* Sc6Pt5Ag (121) (space group Immm, orthorhombic): r²SCAN surface energy 1.37 J/m²
* Ba8Ca8La8Bi7SbO48 (space group C2/m): r2SCANh formation energy -2.64 eV per atom
* layered perovskite Ca3Ti2O7 (010): r²SCAN (remark: perhaps lowered by a distortion) surface energy 0.96 J/m²
* Sr2Pd3Sb3 (001) (space group Immm, orthorhombic): the study of adsorption in HSE06+D4 (starting from r2SCAN's structures) (remark: on one of two sides that nearly tie) adsorption energy of H by HSE06+D4 0.16 eV, adsorption energy of H less that of CO by HSE06+D4 0.64 eV
* Sc5Si2Te (space group I4/mcm, tetragonal): r2SCAN+rVV10 shear modulus 51 GPa, Young's modulus 127 GPa
* YAlN2 (space group Pna21, orthorhombic): r²SCAN shear modulus 57 GPa, Young's modulus 153 GPa
* Cs2SiS3 (space group C2/m, monoclinic): G0W0 from r2SCAN (with r2SCAN's spin-orbit coupling added) theoretical least direct gap by G0W0 with spin-orbit coupling 5.29 eV, theoretical excess of the least direct gap over the band gap by G0W0 with spin-orbit coupling 0.03 eV
* La5Pb3 (space group P63/mcm, hexagonal): LDA volume 32.6 Å³ per atom
* BiSc3Te2 (space group Immm): PBEsol shear modulus 34 GPa, Young's modulus 88 GPa
* Y6WO12 (space group R-3, rhombohedral): an optimally tuned hybrid (PBE-based) tuned share of exact exchange at short range 22.7 %, spread of the Wannier function that it's tuned on 2.96 Å²
* La3NdHf4O14 (space group R-3m): a fit to the RPA's screening (on r2SCAN's bands) inverse range of the screening 1.42 Å⁻¹
* InVO4 (space group I41/amd, tetragonal): DD-RSH-CAM with spin-orbit coupling theoretical excess of the least direct gap over the band gap by DD-RSH-CAM 0.00 eV